Calculated properties

polar o-Hf0.5Zr0.5O2 with 6.25% of the cations replaced by Y and 1.56% of the O sites left vacant as compensation, biaxially strained (+2%) (111) film, single Hf15Zr15Y2O63 SQS, coherent polarization reversal through the tetragonal structure by PBEsol (remark: not checked against measurements) -> energy barrier for polarization reversal 30.9 meV per formula unit, energy of the switched state relative to the initial state, with the dopant sites unchanged 9.9 meV per formula unit, half of the polarisation reversal 2P_s along the c-axis 44.0 μC cm⁻²
Al–Sc co-doped polar o-phase ZrO2 (Pca2_1) with Al on 3.12% and Sc on 3.12% of cation sites, compensated by vacancies on 1.56% of O sites, zero external stress, single Zr30AlScO63 SQS cell, concerted ferroelectric switching via tetragonal geometry by r2SCAN (remark: not checked against measurements) -> energy barrier for polarization reversal 38.3 meV per formula unit, energy of the switched state relative to the initial state, with the dopant sites unchanged 31.0 meV per formula unit, half of the polarisation reversal 2P_s along the c-axis 44.5 μC cm⁻²
polar orthorhombic (Pca21) Hf0.5Zr0.5O2, (001)-oriented film at -1% epitaxial strain, biaxial, one Hf16Zr16O64 special quasirandom structure, uniform switching through the Pbcm phase, oxygen ions passing through the cation planes by LDA (remark: not checked against measurements) -> energy barrier for polarization reversal 153.1 meV per formula unit, half of the polarisation reversal 2P_s along the c-axis 66.5 μC cm⁻²
w-GaN with 41.7% Sc on the cation sublattice, ordered as complete columns parallel to c, Ga28Sc20N48 cell relaxed to zero stress, P reversal in 48 f.u., lowest-energy path obtained with no constraints imposed by r2SCAN (remark: not checked against measurements) -> energy barrier for polarization reversal 80.6 meV per formula unit
Be-substituted wurtzite ZnO (50% cation-site substitution), zero stress, one Zn24Be24O48 SQS supercell, best unconstrained minimum-energy path found for switching 48 f.u. by HSE06 on r2SCAN+rVV10 geometries (remark: not checked against measurements) -> energy barrier for polarization reversal 24.5 meV per formula unit
In-substituted wurtzite Al0.75Sc0.25N (2.08% cation-site substitution), σ = 0, Al35Sc12InN48 SQS (one configuration), homogeneous P reversal, wurtzite → h-BN-like → inverted wurtzite by HSE06 on r2SCAN+rVV10 geometries (remark: not checked against measurements) -> energy barrier for polarization reversal 127.0 meV per formula unit
polar orthorhombic HfO2 with C substituting for 3.12% of the cations, zero stress, one Hf31CO64 SQS supercell, best unconstrained minimum-energy path found for switching 32 f.u. by LDA (remark: not checked against measurements) -> energy barrier for polarization reversal 75.0 meV per formula unit
w-AlN with 16.7% Sc on the cation sublattice, ordered as complete columns parallel to c, Al40Sc8N48 cell relaxed to zero stress, spatially uniform P reversal passing through the layered hexagonal configuration by LDA (remark: not checked against measurements) -> energy barrier for polarization reversal 125.7 meV per formula unit, energy of the switched state relative to the initial state, with the dopant sites unchanged 0.0 meV per formula unit
wurtzite-structure GaN containing 16.7 at.% calcium and 8.33 at.% tantalum relative to total cations, zero stress, one Ga36Ca8Ta4N48 SQS supercell, best unconstrained minimum-energy path found for switching 48 f.u. by PBEsol (remark: not checked against measurements) -> energy barrier for polarization reversal 78.0 meV per formula unit
polar o-Hf0.5Zr0.5O2 with 3.12% of the cations replaced by Mg and 1.56% of the O sites left vacant as compensation, (111)-oriented film at 0% epitaxial strain, biaxial, one Zr16Hf15MgO63 special quasirandom structure, uniform switching through the Pbcm phase, oxygen ions passing through the cation planes by LDA (remark: not checked against measurements) -> energy barrier for polarization reversal 147.0 meV per formula unit, energy of the switched state relative to the initial state, with the dopant sites unchanged 0.4 meV per formula unit, half of the polarisation reversal 2P_s along the c-axis 66.0 μC cm⁻²
Sc-substituted wurtzite AlN (25% cation-site substitution), zero stress, one Al36Sc12N48 SQS supercell, best unconstrained minimum-energy path found for switching 48 f.u. by HSE06 on r2SCAN+rVV10 geometries (remark: not checked against measurements) -> energy barrier for polarization reversal 72.3 meV per formula unit
polar orthorhombic (Pca21) Hf0.5Zr0.5O2 with Gd on 12.5% of the cation sites and Nb on 12.5% of the cation sites, stress-free, one quasi-random Hf12Zr12Gd4Nb4O64 cell, uniform polarization reversal through the tetragonal structure by HSE06 on r2SCAN+rVV10 geometries (remark: not checked against measurements) -> energy barrier for polarization reversal 24.0 meV per formula unit
Pca21-phase HfO2 in which Ce fills adjacent cation planes normal to a in turn, on 12.5% of the cation sites, σ = 0, Hf28Ce4O64 cell, uniform +P → tetragonal → −P switching by r2SCAN (remark: not checked against measurements; the tetragonal structure is no minimum here, so the path may pass by others) -> energy barrier for polarization reversal 63.0 meV per formula unit, energy of the switched state relative to the initial state, with the dopant sites unchanged -0.1 meV per formula unit, half of the polarisation reversal 2P_s along the c-axis 48.7 μC cm⁻²
wurtzite GaN with Ca on 12.5% of the cation sites and Hf on 12.5% of the cation sites, stress-free, one quasi-random Ga36Ca6Hf6N48 cell, lowest unconstrained path found for polarization reversal in 48 formula units by LDA (remark: not checked against measurements) -> energy barrier for polarization reversal 73.8 meV per formula unit
polar orthorhombic (Pca21) Hf0.5Zr0.5O2 with Sc on 6.25% of the cation sites, compensating vacancies on 1.56% of the O sites and uncompensated vacancies on 3.12% of the O sites, stress-free, one quasi-random Hf15Zr15Sc2O61 cell, uniform polarization reversal through the tetragonal structure by PBEsol (remark: not checked against measurements) -> energy barrier for polarization reversal 45.2 meV per formula unit, energy of the switched state relative to the initial state, with the dopant sites unchanged 11.6 meV per formula unit, half of the polarisation reversal 2P_s along the c-axis 50.6 μC cm⁻²
polar o-HfO2 with 6.25% of the cations replaced by La and 1.56% of the O sites left vacant as compensation, zero pressure, single Hf30La2O63 SQS realization, uniform (no nucleation or domain walls) switching via Pbcm with through-plane O displacement past the cations by LDA (remark: not checked against measurements) -> energy barrier for polarization reversal 150.8 meV per formula unit, energy of the switched state relative to the initial state, with the dopant sites unchanged 5.1 meV per formula unit, half of the polarisation reversal 2P_s along the c-axis 66.2 μC cm⁻²
Y-substituted wurtzite AlN (25% cation-site substitution), zero stress, one Al36Y12N48 SQS supercell, best unconstrained minimum-energy path found for switching 48 f.u. by r2SCAN (remark: not checked against measurements) -> energy barrier for polarization reversal 53.6 meV per formula unit
anion-doped polar o-HfO2 with 3.12% of the anion sites occupied by N and 1.56% of the O sites vacant as charge compensation, mechanically free Hf32O61N2 cell, single-domain switching by way of Pbcm, oxygen traversing the cation layers by r2SCAN (remark: not checked against measurements) -> energy barrier for polarization reversal 191.1 meV per formula unit, energy of the switched state relative to the initial state, with the dopant sites unchanged 21.5 meV per formula unit, half of the polarisation reversal 2P_s along the c-axis 68.6 μC cm⁻²
wurtzite-structure AlN containing 25 at.% calcium and 25 at.% hafnium relative to total cations, zero stress, one Al24Ca12Hf12N48 SQS supercell, best unconstrained minimum-energy path found for switching 48 f.u. by LDA (remark: not checked against measurements) -> energy barrier for polarization reversal 31.9 meV per formula unit
Mg-substituted wurtzite ZnO (33.3% cation-site substitution), ε = +2% (biaxial), (0001) film, Zn32Mg16O48 SQS supercell, collective wurtzite-to-wurtzite inversion via the layered-hexagonal geometry by PBEsol (remark: not checked against measurements) -> energy barrier for polarization reversal 103.9 meV per formula unit, energy of the switched state relative to the initial state, with the dopant sites unchanged -0.1 meV per formula unit
polar orthorhombic (Pca21) ZrO2 with Gd on 6.25% of the cation sites, Ge on 3.12% of the cation sites and compensating vacancies on 1.56% of the O sites, stress-free, one quasi-random Zr29Gd2GeO63 cell, lowest unconstrained path found for polarization reversal in 32 formula units by PBEsol (remark: not checked against measurements; its saddle is one of uniform reversal) -> energy barrier for polarization reversal 23.9 meV per formula unit
wurtzite GaN with Sr on 8.33% of the cation sites and Ti on 8.33% of the cation sites, stress-free, one quasi-random Ga40Sr4Ti4N48 cell, lowest unconstrained path found for polarization reversal in 48 formula units by r2SCAN+rVV10 (remark: not checked against measurements; may be too low) -> energy barrier for polarization reversal 87.9 meV per formula unit
polar o-Hf0.5Zr0.5O2 with 18.8% of the cations replaced by Ga and 4.69% of the O sites left vacant as compensation, zero pressure, single Hf13Zr13Ga6O61 SQS realization, uniform (no nucleation or domain walls) switching via Pbcm with through-plane O displacement past the cations by PBEsol (remark: not checked against measurements) -> energy barrier for polarization reversal 151.2 meV per formula unit, energy of the switched state relative to the initial state, with the dopant sites unchanged 0.8 meV per formula unit, half of the polarisation reversal 2P_s along the c-axis 84.8 μC cm⁻²
polar orthorhombic ZrO2 with Ce substituting for 18.8% of the cations, zero pressure, single Zr26Ce6O64 SQS realization, uniform (no nucleation or domain walls) switching via Pbcm with through-plane O displacement past the cations by r2SCAN (remark: not checked against measurements) -> energy barrier for polarization reversal 133.0 meV per formula unit, energy of the switched state relative to the initial state, with the dopant sites unchanged 1.1 meV per formula unit, half of the polarisation reversal 2P_s along the c-axis 75.7 μC cm⁻²